Computed values

Formula  Symmetry  System  Theory  γ_surf [J m⁻²]
(110) tetragonal TiNiAl₂ surface  P4/mmm, #123  4.0 Å thick layer  GGA-PBEsol  1.86